Computed values

Q: What does TM give for Pd5Pt7Al4 [Amm2]?
A: The R(589 nm) is 60.46 %, the real part of the complex refractive index at 589 nm is 3.560, the real part of the complex refractive index at 193 nm is 1.691 and the imaginary refractive index (193 nm) is 1.647.

Q: What does DFT-r2SCAN give for SnCu2SeTe2 [#36]?
A: The R(589 nm) is 31.83 %, the real part of the complex refractive index at 589 nm is 2.832, the imaginary refractive index (589 nm) is 1.390, the real part of the complex refractive index at 193 nm is 2.004 and the imaginary refractive index (193 nm) is 2.076.